First-principles data

RPBE//rev-vdW-DF2 predicts that adsorbed SiH2I2 on the Si-terminated (111) surface of C54-phase TiSi2 at a N(CH3)2 precoverage of 3.7 nm⁻² (lateral cell area: 1.36 nm²) (remark: the same calculation in rev-vdW-DF2 missed its lab check on clean surfaces; it may split as it lands; a pose with a barely broken bond is lower; an adsorbed state may be short-lived; it binds differently on the clean surface) has a ΔΔE_ads vs. clean surface (positive = weaker binding) of -0.09 eV.